Compound & System & Functional & Remark & Result \\
\hline
V_O with added H near the a-HfO2/a-InGaZn4O7 interface & 0.9 Å into the amorphous InGaZn4O7 from interface 2 & r2SCAN & one site in one model; the passivant doesn't stay bonded at the defect; this method missed its lab check & d(O-H), q = +2 0.990 Å; harmonic O-H stretch frequency at charge +2 3246 1/cm; anharmonic ν(O-H), q = +2 2940 1/cm; harmonic O–D stretching frequency, charge state +2 2363 1/cm; anharmonic O-D stretch wavenumber at charge state +2 2202 1/cm \\
substitutional Hf on an Ga site with added H near the amorphous Al2O3/amorphous InGa3Zn2O8 interface & 2.2 Å into the amorphous InGa3Zn2O8 from interface 1 & r2SCAN & one site in one model; this method missed its lab check & d(O-H), q = +2 0.988 Å; harmonic O-H stretch frequency at charge +2 3313 1/cm; anharmonic ν(O-H), q = +2 3042 1/cm; harmonic O–D stretching frequency, charge state +2 2412 1/cm; anharmonic O-D stretch wavenumber at charge state +2 2269 1/cm \\
O-vacancy defect with H and F added, near the a-Al2O3/a-InGaZnO4 heterointerface & 1.2 Å into the amorphous Al2O3 from interface 1 & r2SCAN & one site in one model; this method missed its lab check & d(O-H), q = +2 0.991 Å; harmonic O-H stretch frequency at charge +2 3226 1/cm; anharmonic ν(O-H), q = +2 2927 1/cm; harmonic O–D stretching frequency, charge state +2 2349 1/cm; anharmonic O-D stretch wavenumber at charge state +2 2191 1/cm \\
an O vacancy with added H and F near the interface of amorphous SiO2 on amorphous InGaZnO4 (model 2) & 1.2 Å into the amorphous InGaZnO4 from interface 1 & r2SCAN & one site in one model; this method missed its lab check & d(O-H), q = +2 0.970 Å; harmonic O-H stretch frequency at charge +2 3638 1/cm; anharmonic ν(O-H), q = +2 3426 1/cm; harmonic O–D stretching frequency, charge state +2 2649 1/cm; anharmonic O-D stretch wavenumber at charge state +2 2537 1/cm \\
substitutional Mg on an In site with added H near the amorphous HfO2/amorphous In3GaZn2O8 interface & 3.2 Å into the amorphous In3GaZn2O8 from interface 1 & r2SCAN & one site in one model; this method missed its lab check & d(O-H), q = 0 0.986 Å; harmonic O-H stretch frequency at charge 0 3342 1/cm; anharmonic ν(O-H), q = 0 3051 1/cm; harmonic O–D stretching frequency, charge state 0 2433 1/cm; anharmonic O-D stretch wavenumber at charge state 0 2281 1/cm \\
Ge on In's site with added H near the interface of amorphous Al2O3 on amorphous In3GaZn2O8 & 2.3 Å into the amorphous In3GaZn2O8 from interface 1 & r2SCAN & one site in one model; this method missed its lab check & d(O-H), q = +2 0.972 Å; harmonic O-H stretch frequency at charge +2 3650 1/cm; anharmonic ν(O-H), q = +2 3466 1/cm; harmonic O–D stretching frequency, charge state +2 2657 1/cm; anharmonic O-D stretch wavenumber at charge state +2 2559 1/cm \\
V_O with added H near the a-HfO2/a-InGa3Zn2O8 interface & 2.0 Å into the amorphous HfO2 from interface 1 & r2SCAN & one site in one model; the passivant doesn't stay bonded at the defect; this method missed its lab check & d(O-H), q = +3 0.989 Å; harmonic O-H stretch frequency at charge +3 3265 1/cm; anharmonic ν(O-H), q = +3 2941 1/cm; harmonic O–D stretching frequency, charge state +3 2377 1/cm; anharmonic O-D stretch wavenumber at charge state +3 2208 1/cm \\